## (010) surface of NiSi (indexed in Pnma with b as the shortest axis), initially clean, following adsorption of 7.1 oxygen atoms per nm², lateral cell area of 1.13 nm²
r2SCAN+rVV10 results
remark: a rebuilt layer, which a real surface needn't reach; from a provisional projection; the starting surface has a lower form
average ICOHP of intact back bonds to Ni and Si before modification, for surface Si that bonds to 1 added O: -2.30 eV
bond-averaged ICOHP after surface treatment for the surviving backbonds to Ni and Si of a surface Si atom with 1 newly attached O: -2.37 eV